Calculated properties

crystal  space group  system  theory  remark  result
tetragonal USbTe  I4/mmm, no. 139  -  PET-OMat-S (machine-learned potential)  -  frequency of the lowest Γ-point optical mode (negative values denote imaginary frequencies) 50.31 cm-1
rhombohedral Ta$_{2}$Nb$_{2}$SiC$_{2}$  R3m, no. 160  R3m ordered phase, 29% dissimilar pairs  PET-MAD-S 1.6 (machine-learned potential)  -  ΔE$_{f}$ -0.56 eV/atom
Sn3SeTe2  I4/mmm  +1.5% uniaxial strain along [001]  r2SCAN  -  lattice parameter a 4.427 Å; lattice parameter c 19.03 Å; mass density 6.149 g/cm³; average nearest-neighbor distance 3.085 Å; minimum first-shell coordination distance d$_{min}$ of Sn 3.036 Å; maximum distance from Sn to its first-shell neighbors 3.284 Å
VRuPd2  P4/mmm  -  vdW-DF-cx  -  density of states N(E) averaged over approximately E$_{F}$ ± 0.2 eV 0.864 states/eV per atom; average v$_{F}$ 3.029 10⁵ m/s
C6H6N2O4S  Cc  at 4.5 GPa  rVV10  doubtful  effective mass of electrons 3.93 m0
monoclinic Ni$_{2}$AgCu$_{2}$Al$_{5}$  C2/m, no. 12  -1.2% equibiaxial strain in (010)  PBEsol  -  density of states N(E) averaged over approximately E$_{F}$ ± 0.2 eV 0.275 states/eV per atom; mean in-plane stress σ$_{∥}$ (positive = tensile) -3.185 GPa
rhombohedral CClN  R3m, no. 160  -  rVV10  -  elastic stiffness constant C$_{13}$ 1.60 GPa; elastic stiffness constant C$_{33}$ 78.58 GPa; elastic stiffness constant C$_{44}$ 2.24 GPa; ν$_{VRH}$ 0.297
trigonal TlNiAlF$_{6}$  P312, no. 149  -  CHGNet 0.3.0 (machine-learned potential)  -  frequency of the lowest Γ-point optical mode (negative values denote imaginary frequencies) 43.04 cm-1
monoclinic Mn$_{6}$ZnSn  Pm, no. 6  -  PBEsol  -  lattice parameter a 5.264 Å; cell parameter along the b axis 4.185 Å; lattice parameter c 5.303 Å; mass density 8.406 g/cm³; average nearest-neighbor distance 2.470 Å; cell angle beta (conventional cell) 119.7 degrees
C10H8BF2N2  P-1  -  r2SCAN+D3(BJ)  -  volume per atom 9.5 A^3/atom
tetragonal Pb$_{4}$CdTe$_{5}$  I4/mmm, no. 139  -  BLYP  -  calculated direct band gap 0.694 eV
rhombohedral Mg$_{2}$NiGa$_{3}$  R$\bar{3}$m, no. 166  -  BEEF-vdW  -  density of states N(E) averaged over approximately E$_{F}$ ± 0.4 eV 0.352 states/eV per atom
triclinic C$_{12}$H$_{10}$CuN$_{12}$  P$\bar{1}$, no. 2  -  LDA  -  net spin moment 0.03 μ_B/atom
monoclinic Ga$_{2}$S$_{3}$  Cm, no. 8  -  rVV10  doubtful  directional harmonic mean hole mass ⟨1/m$_{h}$*⟩⁻¹ 1.094 m0
GaBiSe2Te  P3m1  +1.6% biaxial strain in the (0001) plane, other dimensions held  mBEEF  -  density of states N(E) averaged over approximately E$_{F}$ ± 0.2 eV 0.038 states/eV per atom
PbSn2Te3  P-3m1  -  PET-OMat-S (machine-learned potential)  -  volume per atom 33.7 A^3/atom